DFT results

* Ti3ZrO8 [Cm], +0.8% biaxial strain in the (100) plane: PBE energy difference ΔE with respect to the unstrained lattice 1.210 meV/atom, mean in-plane stress (negative in compression) 1.849 GPa
* TaNiIn2 [I4/mmm]: PBE (remark: doubtful: it includes the strain energy of another functional's geometry) formation energy from the elements 0.40 eV/atom
* B2Al5As5Sb2 [R3m]: PET-OMAD-S (machine-learned potential) formation energy from the elements -0.16 eV/atom
* CaPbSn2O6 [P4/mmm], at 10 GPa: PBE calculated Eg (direct) 2.983 eV
* SnPbK2Cl6 [P4/mmm]: PBE frequency of the lowest Γ-point optical mode (negative values denote imaginary frequencies) -60.73 cm⁻¹
* Hg5S4Se [R3m]: Stillinger-Weber (force field) (remark: without LO-TO splitting) maximum zone-center phonon frequency (no LO-TO splitting) 346 cm⁻¹
* Ge5C3 [Pmm2]: PBE average DOS within approximately ±0.2 eV of the Fermi level 0.108 states/eV per atom
* SnCdS2 [P4mm], at 0.5 GPa: revTPSS (remark: doubtful) average DOS within approximately ±0.2 eV of the Fermi level 0.138 states/eV per atom